First-principles data

3C-silicon carbide, Zr on the C site, neutral, Zr relaxed off-center, resembling a vacancy-interstitial pair | PBEsol (partly with r2SCAN force constants) + T-matrix and Boltzmann transport (remark: the same calculation in r2SCAN missed its lab check; may not be converged in the phonon mesh; from a small supercell, whose images affect the defect strongly) | κph (T = 300 K, n_def = 1 × 10¹⁷ cm⁻³) 479 W m⁻¹ K⁻¹ | lattice thermal conductivity at 300 K for a defect concentration of 1 × 10¹⁸ cm⁻³ 448 W m⁻¹ K⁻¹ | phonon thermal conductivity at 300 K and a defect density of 1 × 10¹⁹ cm⁻³ 318 W m⁻¹ K⁻¹ | lattice thermal conductivity at 300 K for a defect concentration of 1 × 10²⁰ cm⁻³ 129 W m⁻¹ K⁻¹